First-principles data

AlB2-type ScZn₂ by r²SCAN → bulk modulus 86 GPa